Computed values

| Compound | Space group | Functional | Result |
|---|---|---|---|
| monoclinic ordered Ba0.5Ca1.5Ag | C2/m | r2SCAN | principal component of the electric field gradient at the barium site -7.06 ×10²¹ V/m²; barium electric field gradient (EFG) asymmetry parameter 0.22; absolute value of the nuclear quadrupole coupling constant of barium 40.3 MHz; highest NQR transition frequency for Ba 20.3 MHz |
| trigonal KGaUBr6 | P-31c | r2SCAN+U | principal component of the electric field gradient at the potassium site 0.23 ×10²¹ V/m²; potassium electric field gradient (EFG) asymmetry parameter 0.00; absolute value of the nuclear quadrupole coupling constant of potassium 0.332 MHz; highest NQR transition frequency for K 0.166 MHz; principal component of the electric field gradient at the gallium site 0.50 ×10²¹ V/m²; gallium electric field gradient (EFG) asymmetry parameter 0.00 |
| tetragonal CdZnGe2As4 | I-4 | r2SCAN | principal component of the electric field gradient at the cadmium site 1.96 ×10²¹ V/m²; cadmium electric field gradient (EFG) asymmetry parameter 0.00; principal component of the electric field gradient at the zinc site 1.77 ×10²¹ V/m²; zinc electric field gradient (EFG) asymmetry parameter 0.00; absolute value of the nuclear quadrupole coupling constant of zinc 5.22 MHz; highest NQR transition frequency for Zn 1.57 MHz |
| orthorhombic KSn3As3 | Pnma | r2SCAN+rVV10 | principal component of the electric field gradient at the potassium site -0.84 ×10²¹ V/m²; potassium electric field gradient (EFG) asymmetry parameter 0.75; absolute value of the nuclear quadrupole coupling constant of potassium 1.23 MHz; highest NQR transition frequency for K 0.668 MHz |
| NiGaAl4 | I41/amd | r2SCAN | principal component of the electric field gradient at the nickel site 0.03 ×10²¹ V/m²; principal component of the electric field gradient at the gallium site 0.72 ×10²¹ V/m²; gallium electric field gradient (EFG) asymmetry parameter 0.00; absolute value of the nuclear quadrupole coupling constant of gallium 2.97 MHz; highest NQR transition frequency for Ga 1.49 MHz; principal component of the electric field gradient at the aluminum site -2.05 ×10²¹ V/m² |
| Er2(CO3)3 | I213 | r2SCAN | principal component of the electric field gradient at the carbon site 2.95 ×10²¹ V/m²; carbon electric field gradient (EFG) asymmetry parameter 0.17 |
| cubic ErPt4In | F-43m | r2SCAN | principal component of the electric field gradient at the erbium site 0.00 ×10²¹ V/m²; principal component of the electric field gradient at the indium site 0.00 ×10²¹ V/m² |
| hexagonal Ta3ZnC2 | P6_3/mmc | r2SCAN | principal component of the electric field gradient at the zinc site -7.31 ×10²¹ V/m²; zinc electric field gradient (EFG) asymmetry parameter 0.00; absolute value of the nuclear quadrupole coupling constant of zinc 21.6 MHz; highest NQR transition frequency for Zn 6.47 MHz; principal component of the electric field gradient at the carbon site 0.33 ×10²¹ V/m²; carbon electric field gradient (EFG) asymmetry parameter 0.00 |
| tetragonal vanadyl molybdate | P4/n | r2SCAN+U+rVV10 | principal component of the electric field gradient at the vanadium site 6.85 ×10²¹ V/m²; vanadium electric field gradient (EFG) asymmetry parameter 0.00; absolute value of the nuclear quadrupole coupling constant of vanadium 8.61 MHz; highest NQR transition frequency for V 1.85 MHz; principal component of the electric field gradient at the molybdenum site 3.63 ×10²¹ V/m²; molybdenum electric field gradient (EFG) asymmetry parameter 0.00 |
| orthorhombic LaMg2GeN | Cmcm | r2SCAN | principal component of the electric field gradient at the lanthanum site -11.0 ×10²¹ V/m²; lanthanum electric field gradient (EFG) asymmetry parameter 0.82; absolute value of the nuclear quadrupole coupling constant of lanthanum 54.9 MHz; highest NQR transition frequency for La 10.9 MHz; principal component of the electric field gradient at the magnesium site -2.03 ×10²¹ V/m²; magnesium electric field gradient (EFG) asymmetry parameter 0.19 |
| tetragonal Tl2CuNiF6 | P4/mmm | r2SCAN+U | principal component of the electric field gradient at the thallium site 2.80 ×10²¹ V/m²; thallium electric field gradient (EFG) asymmetry parameter 0.00; principal component of the electric field gradient at the copper site -30.1 ×10²¹ V/m²; copper electric field gradient (EFG) asymmetry parameter 0.00; absolute value of the nuclear quadrupole coupling constant of copper 160 MHz; highest NQR transition frequency for Cu 80.0 MHz |
| NiZnGe | P4/nmm | r2SCAN | principal component of the electric field gradient at the nickel site 0.49 ×10²¹ V/m²; nickel electric field gradient (EFG) asymmetry parameter 0.00; absolute value of the nuclear quadrupole coupling constant of nickel 1.93 MHz; highest NQR transition frequency for Ni 0.964 MHz; principal component of the electric field gradient at the zinc site -3.91 ×10²¹ V/m²; zinc electric field gradient (EFG) asymmetry parameter 0.00 |
| monoclinic CdSbS2Br | C2/m | r2SCAN | principal component of the electric field gradient at the antimony site -23.4 ×10²¹ V/m²; antimony electric field gradient (EFG) asymmetry parameter 0.09; absolute value of the nuclear quadrupole coupling constant of antimony 308 MHz; highest NQR transition frequency for Sb 92.2 MHz; principal component of the electric field gradient at the bromine site -15.8 ×10²¹ V/m²; bromine electric field gradient (EFG) asymmetry parameter 0.08 |
| monoclinic RbKGeSeS2 | C2/m | r2SCAN+rVV10 | principal component of the electric field gradient at the selenium site 40.4 ×10²¹ V/m²; selenium electric field gradient (EFG) asymmetry parameter 0.08 |
| monoclinic K2TiSb2Se6 | C2/m | r2SCAN+rVV10 | principal component of the electric field gradient at the potassium site -1.53 ×10²¹ V/m²; potassium electric field gradient (EFG) asymmetry parameter 0.51; absolute value of the nuclear quadrupole coupling constant of potassium 2.23 MHz; highest NQR transition frequency for K 1.16 MHz; principal component of the electric field gradient at the titanium site -1.07 ×10²¹ V/m²; titanium electric field gradient (EFG) asymmetry parameter 0.29 |
| orthorhombic Sc3Pd | Pnma | r2SCAN | principal component of the electric field gradient at the palladium site 6.92 ×10²¹ V/m²; palladium electric field gradient (EFG) asymmetry parameter 0.02; absolute value of the nuclear quadrupole coupling constant of palladium 110 MHz; highest NQR transition frequency for Pd 33.1 MHz |
| orthorhombic Na2TbWO4(PO4) | Ibca | r2SCAN | principal component of the electric field gradient at the sodium site -1.61 ×10²¹ V/m²; sodium electric field gradient (EFG) asymmetry parameter 0.45; absolute value of the nuclear quadrupole coupling constant of sodium 4.06 MHz; highest NQR transition frequency for Na 2.10 MHz; principal component of the electric field gradient at the tungsten site -12.2 ×10²¹ V/m²; tungsten electric field gradient (EFG) asymmetry parameter 0.60 |
| orthorhombic Ca3Ni3Al | Cmcm | r2SCAN | principal component of the electric field gradient at the aluminum site 3.29 ×10²¹ V/m²; aluminum electric field gradient (EFG) asymmetry parameter 0.57; absolute value of the nuclear quadrupole coupling constant of aluminum 11.6 MHz; highest NQR transition frequency for Al 3.31 MHz |
| monoclinic Pu(OH)2Br | P2_1/m | r2SCAN+U | principal component of the electric field gradient at the bromine site 6.96 ×10²¹ V/m²; bromine electric field gradient (EFG) asymmetry parameter 0.51; absolute value of the nuclear quadrupole coupling constant of bromine 51.9 MHz; highest NQR transition frequency for Br 27.1 MHz |
| RbPuGeSe3 | P21/m | r2SCAN+rVV10 | principal component of the electric field gradient at the rubidium site -2.69 ×10²¹ V/m²; rubidium electric field gradient (EFG) asymmetry parameter 0.36; absolute value of the nuclear quadrupole coupling constant of rubidium 8.68 MHz; highest NQR transition frequency for Rb 4.43 MHz; principal component of the electric field gradient at the germanium site -8.32 ×10²¹ V/m²; germanium electric field gradient (EFG) asymmetry parameter 0.32 |
| orthorhombic RbSb2(C2O4)F5 | P2_12_12_1 | r2SCAN | principal component of the electric field gradient at the rubidium site -1.39 ×10²¹ V/m²; rubidium electric field gradient (EFG) asymmetry parameter 0.93; absolute value of the nuclear quadrupole coupling constant of rubidium 4.47 MHz; highest NQR transition frequency for Rb 2.54 MHz |
| orthorhombic BaSr2Ir | Cmcm | r2SCAN+rVV10 | principal component of the electric field gradient at the barium site 3.15 ×10²¹ V/m²; barium electric field gradient (EFG) asymmetry parameter 0.62; absolute value of the nuclear quadrupole coupling constant of barium 18.0 MHz; highest NQR transition frequency for Ba 9.54 MHz; principal component of the electric field gradient at the strontium site 2.97 ×10²¹ V/m²; strontium electric field gradient (EFG) asymmetry parameter 0.05 |
| orthorhombic TaRh6Be5 | Immm | r2SCAN | principal component of the electric field gradient at the tantalum site -1.27 ×10²¹ V/m²; tantalum electric field gradient (EFG) asymmetry parameter 0.92; absolute value of the nuclear quadrupole coupling constant of tantalum 97.0 MHz; highest NQR transition frequency for Ta 18.9 MHz |
| AcGeF7 | P21/m | r2SCAN | principal component of the electric field gradient at the actinium site 25.0 ×10²¹ V/m²; actinium electric field gradient (EFG) asymmetry parameter 0.59; principal component of the electric field gradient at the germanium site -1.23 ×10²¹ V/m²; germanium electric field gradient (EFG) asymmetry parameter 0.54; absolute value of the nuclear quadrupole coupling constant of germanium 5.82 MHz; highest NQR transition frequency for Ge 0.946 MHz |
| monoclinic K5Pb2F13 | C2/m | r2SCAN | principal component of the electric field gradient at the lead site 10.2 ×10²¹ V/m²; lead electric field gradient (EFG) asymmetry parameter 0.49 |
| tetragonal Ca2Au4ZnGa3 | P-4m2 | r2SCAN | principal component of the electric field gradient at the calcium site 0.87 ×10²¹ V/m²; calcium electric field gradient (EFG) asymmetry parameter 0.04; absolute value of the nuclear quadrupole coupling constant of calcium 0.856 MHz; highest NQR transition frequency for Ca 0.183 MHz; principal component of the electric field gradient at the zinc site -0.17 ×10²¹ V/m²; zinc electric field gradient (EFG) asymmetry parameter 0.00 |
| Ni5RhCu2 | Immm | r2SCAN | principal component of the electric field gradient at the rhodium site -1.53 ×10²¹ V/m²; rhodium electric field gradient (EFG) asymmetry parameter 0.86 |
| orthorhombic TiMn2Pt3 | Cmmm | r2SCAN | principal component of the electric field gradient at the titanium site 0.25 ×10²¹ V/m²; titanium electric field gradient (EFG) asymmetry parameter 0.16; absolute value of the nuclear quadrupole coupling constant of titanium 1.51 MHz; highest NQR transition frequency for Ti 0.322 MHz |
| AcRuO4Cl | C2/m | r2SCAN | principal component of the electric field gradient at the actinium site 7.08 ×10²¹ V/m²; actinium electric field gradient (EFG) asymmetry parameter 0.22; principal component of the electric field gradient at the ruthenium site 1.62 ×10²¹ V/m²; ruthenium electric field gradient (EFG) asymmetry parameter 0.52; absolute value of the nuclear quadrupole coupling constant of ruthenium 18.0 MHz; highest NQR transition frequency for Ru 5.16 MHz |
| SeI2Br6 | C2/c | r2SCAN+rVV10 | principal component of the electric field gradient at the selenium site -17.2 ×10²¹ V/m²; selenium electric field gradient (EFG) asymmetry parameter 0.24; principal component of the electric field gradient at the iodine site 160 ×10²¹ V/m²; iodine electric field gradient (EFG) asymmetry parameter 0.18; absolute value of the nuclear quadrupole coupling constant of iodine 2666 MHz; highest NQR transition frequency for I 794 MHz |
| hexagonal Zr5TiGa3 | P6_3/mcm | r2SCAN | principal component of the electric field gradient at the titanium site -1.14 ×10²¹ V/m²; titanium electric field gradient (EFG) asymmetry parameter 0.02; absolute value of the nuclear quadrupole coupling constant of titanium 6.80 MHz; highest NQR transition frequency for Ti 1.46 MHz; principal component of the electric field gradient at the gallium site -3.16 ×10²¹ V/m²; gallium electric field gradient (EFG) asymmetry parameter 0.01 |
| cubic La4Rh7Sb6 | Im-3m | r2SCAN | principal component of the electric field gradient at the lanthanum site 17.7 ×10²¹ V/m²; lanthanum electric field gradient (EFG) asymmetry parameter 0.00; absolute value of the nuclear quadrupole coupling constant of lanthanum 88.4 MHz; highest NQR transition frequency for La 18.9 MHz; principal component of the electric field gradient at the antimony site 12.6 ×10²¹ V/m²; antimony electric field gradient (EFG) asymmetry parameter 0.00 |